Calculated properties

| Crystal | Space group | System | Method | Remark | Result |
|---|---|---|---|---|---|
| ordered Sn$_{0.25}$Ge$_{0.5625}$Si$_{0.1875}$ | P1 | neutral native Si interstitial ($\mathrm{Si_{i}}$), pure-element reservoirs, 32-atom supercell | PBEsol+SOC | doubtful: it includes the strain energy of another functional's geometry | ΔE$_f$ 1.73 eV |
| Sr$_5$Al$_6$ | P$\bar{6}$m2 | La on the Sr site ($\mathrm{La_{Sr}}$) (14-fold site), 1 of 20 replaced | OFR2 | - | density of states N(E) averaged over approximately E$_F$ ± 0.4 eV 0.576 states/eV per atom |
| Ir7Zn | Fm-3m | neutral C interstitial, 32-atom cell | HSE06 | doubtful | density of states N(E) averaged over approximately E$_F$ ± 0.4 eV 0.515 states/eV per atom |
| Cs$_6$AgAuO$_2$ | P$\bar{6}$m2 | - | r²SCAN | - | formation energy from the elements -0.78 eV/atom |
| PdO$_2$F$_2$ | P$\bar{1}$ | neutral vacancy on the F sublattice ($\mathrm{V_{F}}$) (site 2 of 2), pure-element reservoirs, 30-atom supercell | SevenNet-l3i5 (machine-learned potential) | doubtful: it includes the strain energy of another functional's geometry | ΔE$_f$ 2.22 eV |
| Te2Se | R3m | - | r²SCAN+D4 | - | hole effective mass m$_h$* harmonically averaged over directions 0.347 m_0 |
| Sr$_2$Pd$_2$In$_3$ | C2/m | Sn on the In site ($\mathrm{Sn_{In}}$) (4-fold site), 1 of 12 replaced | HSE06 | - | energy of substitution -0.28 eV |
| K$_2$PbZrSe$_4$ | P2/m | neutral vacancy on the Pb sublattice ($\mathrm{V_{Pb}}$), pure-element reservoirs, 32-atom supercell | PBEsol | - | ΔE$_f$ 2.65 eV |